DFT results

Crystal; Space group; Theory; Result
MgHf; R-3m; PBEsol; lowest zone-center optical phonon frequency (negative if imaginary) 108.4 cm-1
MgCdZn6S8; P-42m; PBE+D3(BJ); lowest zone-center optical phonon frequency (negative if imaginary) 63.27 cm-1
InGa3Al2N6; R3; LDA; direction-averaged hole mass m_h (harmonic mean) 0.503 m_e
Ta2W3CN4; I4/mmm; PET-MAD-S 1.6 (machine-learned potential); "arithmetic mean of the Voigt and Reuss shear moduli 104.5 GPa; Hill-averaged Young's modulus 282.0 GPa; c11 594.9 GPa; c12 331.1 GPa; c13 204.4 GPa; c33 328.6 GPa"